Simulation summary

## AlCd2AgTe4 [I-42m], +1.5% isotropic strain within the (001) plane
TM results
E(ε) − E(0): 1.397 meV per atom
mean in-plane stress (negative in compression): 0.491 GPa

## GeSi3 [P3m1], -2.4% isotropic strain within the (0001) plane
GFN1-xTB (tight binding) results
E(ε) − E(0): 15.26 meV per atom
mean in-plane stress (negative in compression): -4.648 GPa

## In3GaAs3Sb [Pm], +0.75% uniaxial strain along [001]
DFT-PBEsol results
E(ε) − E(0): 0.365 meV per atom
uniaxial stress (tension positive): 0.552 GPa

## In4AlGaN6 [Pm], +2% uniaxial strain along [100]
GFN1-xTB (tight binding) results
E(ε) − E(0): 1.931 meV per atom
uniaxial stress (tension positive): 1.884 GPa

## delta-WN [P-6m2], shear strain of +0.75% between the [0001] and [1-100] directions
PET-OMat-S (machine-learned potential) results
E(ε) − E(0): -0.010 meV per atom
σ_shear: 0.489 GPa

## Zn4HgTe5 [I-4m2], shear strain of +2.4% between the [100] and [001] directions
DFT-r2SCAN results
E(ε) − E(0): 1.585 meV per atom
σ_shear: 0.710 GPa

## Si6CSn2Ge3 [C2], -1.6% isotropic strain within the (001) plane
DFT-PBEsol results
E(ε) − E(0): 5.403 meV per atom
mean in-plane stress (negative in compression): -2.695 GPa

## Ba2HfZrO6 [Fm-3m], -3% biaxial strain in the (001) plane, other dimensions held
BEEF-vdW results
E(ε) − E(0): 36.25 meV per atom
mean in-plane stress (negative in compression): -13.62 GPa

## 2H-CuScO2, uniaxial [1-100] strain of -1%
DFT-r2SCAN results
E(ε) − E(0): 0.743 meV per atom
uniaxial stress (tension positive): -1.875 GPa

## Ti6O [P-31m], -2% isotropic strain within the (11-20) plane
GFN1-xTB (tight binding) results
E(ε) − E(0): 8.070 meV per atom
mean in-plane stress (negative in compression): -5.085 GPa

## NbTlNa2O4 [I-42m], -1% isotropic strain within the (001) plane
GAM results
E(ε) − E(0): 0.403 meV per atom
mean in-plane stress (negative in compression): -0.378 GPa

## BaAgAuF6 [C2], +4.5% shear strain between [001] and [010]
vdW-DF3-opt1 results
E(ε) − E(0): 0.204 meV per atom
σ_shear: 0.094 GPa

## CdI2-type HfS2, (0001) in-plane biaxial strain of +1.5%, no out-of-plane cell relaxation
r2SCAN+rVV10 results
E(ε) − E(0): 5.355 meV per atom
mean in-plane stress (negative in compression): 2.607 GPa

## Al2InScN4 [P-4m2], +2.4% isotropic strain within the (001) plane
DFT-r2SCAN results
E(ε) − E(0): 8.127 meV per atom
mean in-plane stress (negative in compression): 4.200 GPa

## diamond (C), shear strain of +4.5% between the [110] and [001] directions
DFT-r2SCAN results
E(ε) − E(0): 20.95 meV per atom
σ_shear: 26.35 GPa

## YLu2F3Br6 [C2/m], +0.5% uniaxial strain along [001]
r2SCAN+D3(BJ) results
E(ε) − E(0): 0.080 meV per atom
uniaxial stress (tension positive): 0.186 GPa

## Co4Ni [Immm], +2.4% biaxial strain in the (100) plane
MEAM (force field) results
E(ε) − E(0): 13.26 meV per atom
mean in-plane stress (negative in compression): 7.834 GPa

## Pt2Ta [Cmcm], uniaxial [100] strain of -0.75%
MACE-MPA-0 (machine-learned potential) results
E(ε) − E(0): 5.859 meV per atom
uniaxial stress (tension positive): -3.515 GPa

## Hg3ZnS2Te2 [Pmm2], +2.4% biaxial strain in the (001) plane
DFT-r2SCAN results
E(ε) − E(0): 4.593 meV per atom
mean in-plane stress (negative in compression): 1.052 GPa

## CaB2SiO6 [R-3], +1% isotropic strain within the (11-20) plane
MACE-MPA-0 (machine-learned potential) results
E(ε) − E(0): 1.719 meV per atom
mean in-plane stress (negative in compression): 2.797 GPa

## Cd2BeO3 [Imm2], -1.6% isotropic strain within the (001) plane
DFT-PBEsol results
E(ε) − E(0): 2.237 meV per atom
mean in-plane stress (negative in compression): -1.869 GPa

## alpha′-Ga2S3 [Cc], +1.2% isotropic strain within the (001) plane
DFT-PBEsol results
E(ε) − E(0): 1.244 meV per atom
mean in-plane stress (negative in compression): 0.743 GPa

## 2H-SiC [P63mc], +1.6% uniaxial strain along [1-100], other dimensions held
DFT-r2SCAN results
E(ε) − E(0): 4.261 meV per atom
uniaxial stress (tension positive): 8.285 GPa

## AlNaRbCsH6 [F-43m], (001) in-plane biaxial strain of +1%, no out-of-plane cell relaxation
SCAN results
E(ε) − E(0): 0.172 meV per atom
mean in-plane stress (negative in compression): 0.610 GPa